DFT results

According to HSE06, interstitial N in wurtzite GaN (P6₃mc, #186) (charge +2, spin 1/2, about C1 symmetry, nucleus: Ga with 4 N at 1.91 to 1.96 Å, 4.64 Å from the atom with the most spin) (remark: the isotropic part lacks core polarization) has a ⁶⁹Ga isotropic hyperfine coupling of 9.94 MHz and a dipolar hyperfine coupling T(⁶⁹Ga) (A∥ = A_iso + 2T) of 1.38 MHz.